{"compound": "amorphous SiO2 with a surface F coverage of 4.1 nm⁻²", "system": "etch step (*O)2SiF2 + HCl(g) → (*O)SiClF2 + *OH (HCl breaking the Si-O back bond), at the Si that starts bonded to F at 1.56, F at 1.58, O at 1.60 and O at 1.61 Å, whose 1.61 Å bond breaks, 1.45 nm² cell", "method": "transition-state theory on HSE06-D3(BJ)//r2SCAN+rVV10 with a CCSD(T) cluster correction", "remark": "r2SCAN+rVV10 missed its lab check on barriers; one patch of a glass that a learned potential made; one site of one small amorphous model; the surface is metastable, as it has a lower form", "log10 of the rate of crossing the barrier in s⁻¹ (from the gas at 1 Torr, per free site, 25 °C)": -22.7, "log10 of the rate of crossing the barrier in s⁻¹ (from the gas at 1 Torr, per free site, 250 °C)": -12.0, "log10 of the rate of crossing the barrier in s⁻¹ (from the gas at 1 Torr, per free site, 600 °C)": -6.2, "log10 of the rate constant of crossing the barrier in s⁻¹ (from the adsorbed state, 25 °C)": -18.2, "log10 of the rate constant of crossing the barrier in s⁻¹ (from the adsorbed state, 250 °C)": -5.7, "log10 of the rate constant of crossing the barrier in s⁻¹ (from the adsorbed state, 600 °C)": 0.9}